Computed values

r2SCAN predicts that In5N2PAs2 [R3m, #160] (biaxial ε∥ = +0.8%, (0001) plane) has an a-axis lattice constant of 3.992 Å, a unit-cell parameter c of 49.10 Å, a density ρ of 5.756 g/cm3, a mean nearest-neighbor separation of 2.370 Å, a shortest As–neighbor distance in the first coordination shell of 2.554 Å and a d_max from As to its first coordination shell of 2.654 Å.